Computed values

[HSE] monoclinic hafnium oxide [No. 14], Nᵢ–Sn_Hf pair, most stable configuration of each charge state (remark: the supercell may bias an open shell's anisotropy; not checked against measurements): lowest principal value of the elastic dipole (positive if it expands the crystal) (charge 0) = -3.7 eV, middle principal value of the elastic dipole (positive if it expands the crystal) (charge 0) = 9.3 eV, highest principal value of the elastic dipole (positive if it expands the crystal) (charge 0) = 14.5 eV
[ωB97M-V with measured sublimation enthalpies and rev-vdW-DF2's formation energy of the solid] reaction Cu(hfac)2(g) + 2 Al(CH3)3(g) + 21/2 H2(g) → CuAl(s) + Al(hfac)(CH3)2(g) + CH3CCH(g) + C2H4(g) + 4 CH4(g) + 2 H2O(g) + 6 HF(g), hfac: hexafluoroacetylacetonate (remark: this method missed its lab check): reaction enthalpy at 298 K = -8.00 eV
[r2SCAN molecular dynamics] Ge(100)-(2×1) with one SH and one H on each dimer, all SH on the same side of the dimer row, recoil ejection of H from the surface, single trajectory, topmost H bonded to 1 surface S atom and given 4.562 eV of kinetic energy along the outward normal, 1.28 nm² supercell, T = 0 K: greatest force pulling the H back = 3.24 eV/Å, rise of the H at the greatest force = 1.14 Å, angle of its flight from the normal (as the H comes clear) = 60 degrees, kinetic energy of its lateral motion (as the H comes clear) = 0.60 eV, kinetic energy of the slab (as the H comes clear) = 0.05 eV, largest displacement in the slab (as the H comes clear) = 0.08 Å
[ωB97M-V/SMD//B3LYP-D4] HF₂⁻-induced splitting of the Si–N bond of the water-solvated silicon nitride cluster Si(NH₂)₂F-NHSiH₃, 6 additional explicit H₂O, etchant at 1 mol L⁻¹, associative reaction path (remark: this method missed its lab check): electronic energy of the third intermediate relative to the separated reactants (adduct) = -130.7 kJ/mol, electronic energy of the fourth transition state relative to the separated reactants (2 H transfers) = -80.1 kJ/mol, electronic energy of the fourth intermediate relative to the separated reactants (adduct) = -102.4 kJ/mol, electronic energy of the fifth transition state relative to the separated reactants (Si-N breaks) = -78.1 kJ/mol